formula; symmetry; case; functional; remark; result
K2CdSn; Cmcm, orthorhombic; Sn_Cd⁰, 32-atom simulation cell; r²SCAN; doubtful: the moment doesn't fit the electron count, so bands are partly filled on this k-mesh; "total spin magnetic moment of the cell 1.246 μB; maximum local spin moment 0.178 μB"
Ga7AlP4As4; R3m, rhombohedral; Va_As⁰ (site 1 of 4), 48-atom simulation cell; PBEsol; doubtful; "total spin magnetic moment of the cell 0.500 μB; maximum local spin moment 0.052 μB"
TmFe4Cu3O12; Im-3, cubic; H_i⁰, 40-atom simulation cell; r²SCAN; doubtful; total spin magnetic moment of the cell 29.31 μB
Sr2CuO2At; R-3m, rhombohedral; Cd_Cu, 1 out of 4; PBEsol; -; "total spin magnetic moment of the cell 0.924 μB; maximum local spin moment 0.144 μB"
ScGaMgO4; R3m, rhombohedral; Ag_Mg, 1 out of 4; LDA; -; "total spin magnetic moment of the cell 0.975 μB; maximum local spin moment 0.389 μB"
InAl7P6As2; Cm, monoclinic; S_As (site 1 of 2), 1 out of 4; HSE06; doubtful; "total spin magnetic moment of the cell 0.000 μB; maximum local spin moment 0.000 μB"
RuTlF6; R-3; Ir substituting for Ru, 1 in 4; LDA; doubtful; "total spin magnetic moment of the cell 7.003 μB; maximum local spin moment 1.938 μB"
CaCr2HfO6; R3, rhombohedral; Va_Cr⁰ (site 2 of 2), 40-atom simulation cell; TM; -; "total spin magnetic moment of the cell 0.000 μB; maximum local spin moment 2.664 μB"